Computed values

Formula & Symmetry & System & Theory & Result & lab value \\
\hline
ZrTiN2 & P4/mmm & - & DFT (r2SCAN) & ρ 6.332 g/cm³; average nearest-neighbor distance 2.215 Å; cell length a 3.145 Å; unit-cell edge length c 4.429 Å; d$_{min}$(Ti–any atom) 2.215 Å & - \\
tetragonal AgLaO$_2$ & I4$_1$/amd & - & DFT (PBE) & ρ 6.783 g/cm³; average nearest-neighbor distance 2.432 Å; cell length a 4.733 Å; unit-cell edge length c 12.19 Å; average of the 6 shortest interatomic distances from the La site 2.450 Å & - \\
monoclinic HfO$_8$SiZr$_2$ & C2/m & - & DFT (r2SCAN) & ρ 6.290 g/cm³; average nearest-neighbor distance 1.914 Å; cell length a 9.247 Å; lattice parameter b 6.234 Å; unit-cell edge length c 4.735 Å; angle between the a and c axes of the conventional cell 90.03 deg & - \\
HfVO4 & I-4m2 & - & DFT (PBEsol) & ρ 6.560 g/cm³; average nearest-neighbor distance 1.955 Å; cell length a 3.860 Å; unit-cell edge length c 9.969 Å; average of the 6 shortest interatomic distances from the V site 1.950 Å & - \\
orthorhombic C$_2$GeLi$_3$ & Imm2 & - & DFT (PBE) & ρ 2.111 g/cm³; average nearest-neighbor distance 1.882 Å; cell length a 4.010 Å; lattice parameter b 5.639 Å; unit-cell edge length c 16.35 Å; average Ge-site bond length (first coordination sphere) 1.763 Å & - \\
β-trigermanium tetranitride & - & started as P63 & DFT (PBE) & ρ 5.108 g/cm³; average nearest-neighbor distance 1.853 Å; cell length a 8.128 Å; unit-cell edge length c 3.113 Å; d$_{min}$(Ge–any atom) 1.852 Å & a = 8.032, c = 3.078 Å (β); Ge3N4 (rhombohedral, R-3): density 5.25 g/cm³ (pycnometry) \\
orthorhombic Hf$_3$O$_8$Sn & Fmm2 & - & DFT (PBEsol) & ρ 9.838 g/cm³; average nearest-neighbor distance 2.030 Å; cell length a 7.123 Å; lattice parameter b 7.138 Å; unit-cell edge length c 10.39 Å; average of the 4 shortest interatomic distances from the Sn site 1.986 Å & - \\
tetragonal AlAuI$_6$K$_2$ & P4/mmm & - & DFT (PBE) & ρ 4.476 g/cm³; average nearest-neighbor distance 3.035 Å; cell length a 5.755 Å; unit-cell edge length c 11.91 Å; average of the 6 shortest interatomic distances from the Al site 2.819 Å & - \\